DFT results

isoferroplatinum (FePt<sub>3</sub>) / GAM / near-Fermi-level density of states (DOS, window half-width ≈ 0.4 eV) 1.007 states/eV per atom / spin polarisation of the electronic states near the Fermi level -48.31 % / highest spin moment of any atom 3.431 μB / magnetocrystalline anisotropy energy (positive for an easy axis) 0.000 meV per atom / MCA energy density (+ easy axis, − easy plane) 0.000 MJ/m³ / orbital magnetic moment of the most magnetic element 0.088 μB [lab value: ordered moment 3.3 μB (Cu3Au type, for Fe, 0 K, saturation moment); FePt3 (chemically disordered, Fm-3m): magnetic anisotropy constant 0.006 MJ/m³ (film, uniaxial Ku, disordered by ion irradiation)]